Computed values

At the r2SCAN on r2SCAN+rVV10 geometries level, an Al atom (bonded to 2 C and Cl, and to O of the surface) of intact adsorbed AlMe2Cl on amorphous Al2O3 with 7.2 OH per nm² (coverage 0.90 per nm²) (remark: one small patch, and a learned potential made the glass; the surface is metastable, as it has a lower form; a bond of the surface opens) shows a ground-state q_Bader(Al) of 2.35 e, a Q_Bader of Al (final state, incl. core-hole charge) of 2.49 e and an extra electrons in the adsorbate's Bader volumes with the core hole relative to the ground state (overestimate of charge transfer) of 0.16.

At the r2SCAN on r2SCAN+rVV10 geometries level, a surface Al atom (bonded to 6 Al, and to Cl of the adsorbate; 0.3 Å above the adsorbate-free surface's top heavy atom) beside the adsorbed product of the step MoOCl4 → MoOCl3* + Cl* on clean Al(111) (coverage 0.91 × 10¹⁴ cm⁻²) (remark: the product may have lower forms) shows a ground-state q_Bader(Al) of 0.81 e and a Q_Bader of Al (final state, incl. core-hole charge) of -0.45 e.

At the r2SCAN on r2SCAN+rVV10 geometries level, an Al atom (in CH3AlCl; bonded to C and Cl, and to 2 Ru of the surface) of reacted AlMeCl2 (split into CH3AlCl (on Ru) and Cl (on Al and Ru)) on bare RuAl(110) (coverage 1.00 per nm²) (remark: other products may be lower) shows a ground-state q_Bader(Al) of 1.99 e, a Q_Bader of Al (final state, incl. core-hole charge) of 1.18 e and an extra electrons in the adsorbate's Bader volumes with the core hole relative to the ground state (overestimate of charge transfer) of 1.58.

According to DFT (r2SCAN), O replacing N complexed with a vacancy on the N sublattice in w-aluminum nitride (charge -2, atom: Al with 2 N at 2.09 to 2.11 Å, 3 Al at 2.53 to 2.54 Å and 1 O at 2.59 Å, 1.3 Å from the defect) has an Al Bader charge q (ground state) of 1.62 e and a Δq_Bader(Al) relative to the pristine bulk of -0.78 e.

According to r2SCAN on r2SCAN+rVV10 geometries, an Al atom (bonded to 3 N of the surface) of reacted AlCl3 (split into Al (on N) and 3 × Cl (on Si)) on bare β-Si3N4(0001) (coverage 0.67 per nm²) (remark: the surface is metastable, as it has a lower form; other products may be lower) has a ground-state q_Bader(Al) of 2.38 e, a Q_Bader of Al (final state, incl. core-hole charge) of 2.47 e and an extra electrons in the adsorbate's Bader volumes with the core hole relative to the ground state (overestimate of charge transfer) of 0.68.

According to r2SCAN on r2SCAN+rVV10 geometries, a surface Al atom (bonded to 6 Ni and 2 Al, and to O of the adsorbate; 0.2 Å above the adsorbate-free surface's top heavy atom) beside intact adsorbed acetic acid on bare NiAl(110) (coverage 1.08 per nm²) (remark: at best metastable, as a reacted form is lower) has a ground-state q_Bader(Al) of 1.79 e and a Q_Bader of Al (final state, incl. core-hole charge) of 0.41 e.